Computed values

Within r²SCAN+U+rVV10, KAg2CuCl6 (P1) is found to have a silver 4d density of states at the Fermi energy per eV per silver atom of 0.56, a copper 3d density of states at the Fermi energy per eV per copper atom of 0.050 and a chlorine 3p density of states at the Fermi energy per eV per chlorine atom of 0.29.

Sc5ZrIr4 (P4/mmm) was studied in r²SCAN, where its reflectivity at 450 nm equals 41 %, its reflectivity at 550 nm equals 54 %, its reflectivity at 633 nm equals 60 % and its reflectivity at 650 nm equals 61 %.

MnO8PbS2 (P4_32_12) was studied in r²SCAN+U, where its average Bader charge of Pb equals 1.60 e, its average Bader charge of Mn equals 1.66 e, its average Bader charge of S equals 4.08 e and its average Bader charge of O equals -1.43 e.

Br8InPuSn2 (P2/m) was studied in r²SCAN+rVV10, where its effective mass of holes in the b direction equals 0.60 m_0, its hole effective mass m_h* at 3° to the [101] axis equals 0.65 m_0 and its hole effective mass m_h* at 5° to the [10−1] axis equals 1.8 m_0.

Within r²SCAN, BaPd2Ga2Al (Cmcm) is found to have a reflectivity at 450 nm of 52 %, a reflectivity at 550 nm of 52 %, a reflectivity at 633 nm of 56 % and a reflectivity at 650 nm of 56 %.

GeLa8Zn2 (C2/m) was studied in r²SCAN, where its width of the photon-energy range with hyperbolic dispersion equals 0.00 eV and its mean interband ε″ (800–2500 nm) equals 55.

Sc5Ni4Zn (P4/mmm) was studied in r²SCAN, where its average Bader volume per Sc atom equals 11.1 Å^3, its average Bader volume per Ni atom equals 20.8 Å^3 and its average Bader volume per Zn atom equals 22.9 Å^3.

La5Cu2Au (I4/mcm) was studied in r²SCAN, where its La 5d PDOS per atom integrated over occupied states equals 2.3, its La 5d-band center vs. E_F (occupied states) equals -1.41 eV, its La 4f PDOS per atom integrated over occupied states equals 0.1, its La 4f-band center vs. E_F (occupied states) equals -1.25 eV, its Cu 3d PDOS per atom integrated over occupied states equals 9.7 and its Cu 3d-band center vs. E_F (occupied states) equals -3.16 eV.

AlMn2Ta (P4/mmm) was studied in r²SCAN, where its unscreened Drude plasma energy equals 4.08 eV, its minimum Drude plasma frequency over polarization directions equals 3.73 eV, its lowest plasmon frequency equals 18.88 eV, its fraction of incident sunlight absorbed by an opaque specimen equals 46 %, its visible light transmission (VLT) through a 10 nm film equals 25 % and its width of the photon-energy range with hyperbolic dispersion equals 0.00 eV.

Within r²SCAN, BeS4Zn3 (R3m) is found to have an electron effective mass in the ab plane of 0.24 m_0 and a c-axis electron effective mass of 0.24 m_0.

Within r²SCAN+U, Li6Mn5O10 (Cm) is found to have an average Bader charge of Li of 0.89 e, an average Bader charge of Mn of 1.71 e and an average Bader charge of O of -1.39 e.

Within r²SCAN+rVV10, orthorhombic PdS2 (Pbca) is found to have an average Bader charge of Pd of 0.40 e and an average Bader charge of S of -0.20 e.

Within r²SCAN, Ag2O3Te (P2_1/c) is found to have a theoretical rate of change of the minimum vertical gap with the natural logarithm of volume of 1.61 eV and a bulk modulus B of 36.9 GPa.

Within r²SCAN, AuBaZn (C2/m) is found to have a plasma energy of 3.59 eV, an rms electron group velocity at E_F of 4.85 ×10⁵ m/s, a ρλ of 20.2 ×10⁻¹⁶ Ω m², a minimum plasma frequency of 2.77 eV, a ħω_p (max) of 4.16 eV and a product of resistivity and electron mean free path along the most favourable axis of 16.0 ×10⁻¹⁶ Ω m².

IrZr3 (Cmcm) was studied in r²SCAN, where its plasma energy equals 3.12 eV, its rms electron group velocity at E_F equals 2.63 ×10⁵ m/s, its ρλ equals 15.2 ×10⁻¹⁶ Ω m², its minimum plasma frequency equals 2.72 eV, its ħω_p (max) equals 3.72 eV and its product of resistivity and electron mean free path along the most favourable axis equals 12.4 ×10⁻¹⁶ Ω m².

Sr2Rh4CuSn3 (P-4m2) was studied in r²SCAN, where its Sr-site V_zz equals 0.80 ×10²¹ V/m², its asymmetry parameter η of the Sr EFG tensor equals 0.32, its Sr NQCC (absolute value) equals 5.90 MHz, its position of the highest-frequency peak in the strontium NQR spectrum equals 0.975 MHz, its Cu-site V_zz equals -0.20 ×10²¹ V/m² and its asymmetry parameter η of the Cu EFG tensor equals 0.00.

Within r²SCAN, Fe5Zn (Cmmm) is found to have a volume scaling exponent of the magnetic moment of 0.59 and a bulk modulus B of 159 GPa.

Within r²SCAN+U, Ni4GeVO8 (I-4m2) is found to have a first-order pressure coefficient of the electronic gap of 0.3 meV/GPa, a theoretical slope of E_g versus the natural logarithm of volume of -0.06 eV, a theoretical rate of change of the minimum vertical gap with the natural logarithm of volume of -0.48 eV, a volume scaling exponent of the magnetic moment of 0.12 and a bulk modulus B of 204 GPa.

La3ScMg2 (P4/mmm) was studied in r²SCAN, where its plasma energy equals 2.90 eV, its rms electron group velocity at E_F equals 2.85 ×10⁵ m/s, its ρλ equals 18.6 ×10⁻¹⁶ Ω m², its minimum plasma frequency equals 2.39 eV, its ħω_p (max) equals 3.13 eV and its product of resistivity and electron mean free path along the most favourable axis equals 15.8 ×10⁻¹⁶ Ω m².

Within r²SCAN+rVV10, Mg(ClO3)2·2H2O (P21/c) is found to have a bulk modulus B_0 of 26 GPa.

Within r²SCAN+rVV10, HfSc3Se8Tl3 (R-3m) is found to have an average Bader volume per Tl atom of 30.0 Å^3, an average Bader volume per Sc atom of 10.7 Å^3, an average Bader volume per Hf atom of 13.3 Å^3 and an average Bader volume per Se atom of 32.6 Å^3.

Ag2Ba2NiO2Se2 (I4/mmm) was studied in r²SCAN, where its magnetization M equals 0.00 Bohr magnetons per atom.

C17H17O5P (P2_1) was studied in HSE, where its theoretical minimum direct band gap equals 2.88 eV and its theoretical energy gap including spin-orbit interaction equals 2.85 eV.

Within r²SCAN+rVV10, AsBr2SbSr4 (P2/m) is found to have a valence-band separation E_v1 − E_v2 of 0.10 eV.